First-principles data

When the reaction CoCp2 → C10H9Co* + H* (by C-H scission; CoCp2 = bis(cyclopentadienyl)cobalt) on clean (110) facet of W (1.13 nm² cell, gas at 10 Pa) is calculated with transition-state theory on rev-vdW-DF2//r2SCAN+rVV10 (remark: this method missed its lab check on sticking probabilities), the log10 of the reaction probability per collision (250 °C) is 0.0.